formula	functional	remark	result
gas-phase reaction IrI3 + NH3 → IrI2(NH2) + HI	transition-state theory on ωB97M(2)//PBE0-D3(BJ)	not checked against measurements; a ground state's spin is unsure; the products need a change of spin; the barrier from the reactants' complex may be much higher	log10 k_eff (s⁻¹) per molecule at 100 Pa co-reactant pressure and 200 °C -3.3; log10 k_eff (s⁻¹) per molecule at 100 Pa co-reactant pressure and 300 °C -2.3; log10 k_eff (s⁻¹) per molecule at 100 Pa co-reactant pressure and 400 °C -1.5
gas-phase reaction RuF5 + SiH4 → RuHF4 + SiH3F	transition-state theory on ωB97M(2)//PBE0-D3(BJ)	not checked against measurements; the reactants first form a complex; oxidative addition wasn't searched	log10 k_eff (s⁻¹) per molecule at 100 Pa co-reactant pressure and 300 °C 6.7; log10 k_eff (s⁻¹) per molecule at 100 Pa co-reactant pressure and 400 °C 6.1
gas-phase reaction Zr(OEt)4 + H2O → Zr(OH)(OEt)3 + EtOH	transition-state theory on ωB97M-V//PBE0-D3(BJ)	not checked against measurements; the saddle lies below the separated products; the reactants first form a complex; the barrier from the reactants' complex may be much higher	log10 k_eff (s⁻¹) per molecule at 100 Pa co-reactant pressure and 200 °C 2.7; log10 k_eff (s⁻¹) per molecule at 100 Pa co-reactant pressure and 300 °C 2.6; log10 k_eff (s⁻¹) per molecule at 100 Pa co-reactant pressure and 400 °C 2.5
gas-phase reaction VCp2 + H2O → VCp(OH) + CpH	transition-state theory on PBE0-D3(BJ)	not checked against measurements; the saddle lies below the separated products; the barrier from the reactants' complex may be much higher	log10 k_eff (s⁻¹) per molecule at 100 Pa co-reactant pressure and 200 °C -7.6; log10 k_eff (s⁻¹) per molecule at 100 Pa co-reactant pressure and 300 °C -5.6; log10 k_eff (s⁻¹) per molecule at 100 Pa co-reactant pressure and 400 °C -4.2